First-principles data

Calculations on Fe5Pb (space group P-3m1) with PET-OMat-S (machine-learned potential) yield an incompressibility of 109 GPa.
Calculations on Ca2Pt6Si (space group C2/m) with PET-OMat-S (machine-learned potential) yield an incompressibility of 140 GPa.
Calculations on Cu3NbSeTe3 (space group R3m) with PBEsol yield an incompressibility of 38 GPa.
With PBEsol, we obtain for D0a NbNi3 an incompressibility of 235 GPa.
With PET-OMat-S (machine-learned potential), we obtain for FeNi5 (space group P-62m) an incompressibility of 180 GPa.
With MACE-MPA-0 (machine-learned potential), we obtain for Cd2HgZnS4 (space group Pm) an incompressibility of 52 GPa.
With MACE-MPA-0 (machine-learned potential), we obtain for Hg2SiTe4 (space group I-42m) an incompressibility of 16 GPa.
With MACE-MPA-0+D3(BJ) (machine-learned potential), we obtain for Hg3Zn2S5 (space group R3m) an incompressibility of 61 GPa.
With EAM (force field), we obtain for Fe5Pt4Ni (space group P4/mmm) an incompressibility of 194 GPa.
With PET-MAD-S 1.6 (machine-learned potential), we obtain for Cd2Pd6B (space group Fm-3m) an incompressibility of 145 GPa.
With LDA, we obtain for Sn3ZnS4 (space group Pm-3m) an incompressibility of 69 GPa.
Calculations on Ag2CdPbS3Te (space group Cm) with r2SCAN yield an incompressibility of 48 GPa.
With PBEsol, we obtain for BaSrCdLaTe4 (space group P2/m) an incompressibility of 38 GPa.
Calculations on Nb2TiO6 (space group C2/c) with MACE-MPA-0 (machine-learned potential) yield an incompressibility of 156 GPa.
With PBEsol, we obtain for double perovskite Ba2MoNiO6 (space group Fm-3m) (remark: not the ground state) an incompressibility of 148 GPa.
Calculations on Li2InBiBr6 (space group R-3) with r2SCAN yield an incompressibility of 14 GPa.
With PET-OMAD-S (machine-learned potential), we obtain for IrGa (space group Pnma) an incompressibility of 195 GPa.
With PET-OMat-S (machine-learned potential), we obtain for TiWMoCo (space group Imm2) (constrained to the TiNbMoCo lattice) an incompressibility of 169 GPa.
With r2SCAN, we obtain for Pb3ZnSe2Te2 (space group Pmm2) an incompressibility of 33 GPa.
With PET-OMAD-S (machine-learned potential), we obtain for AgHg2AlSe2S2 (space group P1) an incompressibility of 57 GPa.
Calculations on Pt3AgAu (space group P1) with PET-MAD-S 1.6 (machine-learned potential) yield an incompressibility of 181 GPa.
With r2SCAN, we obtain for Zr3Pd (space group Pm-3n) an incompressibility of 119 GPa.
Calculations on RbYBiH (space group R3m) with r2SCAN yield an incompressibility of 17 GPa.
Calculations on In6AsSb5 (space group Pmm2) with PBEsol yield an incompressibility of 44 GPa.
Calculations on Co6PtNi5 (space group Immm) with MACE-MPA-0 (machine-learned potential) yield an incompressibility of 224 GPa.
With PET-MAD-S 1.6 (machine-learned potential), we obtain for Ti2ZrTaW4Si4 (space group Amm2) (constrained to the Hf2ZrTaW4Si4 lattice) an incompressibility of 176 GPa.
With SevenNet-l3i5 (machine-learned potential), we obtain for NbMoCr2N2 (space group P4mm) an incompressibility of 189 GPa.
Calculations on PbGe3 (space group R3m) with PET-OMAD-S (machine-learned potential) yield an incompressibility of 49 GPa.
With SevenNet-0 (machine-learned potential), we obtain for SrIrCo (space group Imma) an incompressibility of 80 GPa.
Calculations on Ba3Au2Zn2P4 (space group P-3m1) with MACE-MPA-0 (machine-learned potential) yield an incompressibility of 60 GPa.
Calculations on vanadium digermanide (space group I4/mmm) with PBEsol yield an incompressibility of 149 GPa.
With PET-OMAD-S (machine-learned potential), we obtain for CsK5P2 (space group P3m1) an incompressibility of 14 GPa.